Simulation summary

Q: What does DFT-LDA give for O1-NiO2 (P-3m1)?
A: The energy relative to the I4/m phase is -23.61 meV per atom.

Q: What does DFT (r2SCAN) give for cubic lead(II) titanate (Pm-3m starting model)?
A: The energy relative to the I4/m phase is 24.57 meV per atom.